{"formula": "RbNa2BO3", "sg": "#59", "case": "Na_Rb, in the growth that favours it most", "xc": "r²SCAN with HSE06 band edges", "midgap formation energy [eV]": 0.31}
{"formula": "SrAl2SiO3N2(010) surface", "sg": "#19", "case": "terminated by N (out of AlN) over Al (out of AlN), Sr, O, AlON, SiO, SiO, AlON, O, Sr, AlN, AlN and Sr", "xc": "r2SCAN", "ESS − EV (filled surface states) [eV]": 1.04, "energy separation of unfilled surface states below the conduction-band bottom [eV]": 0.87, "isotropic surface stress f (tensile positive) [N/m]": -0.5}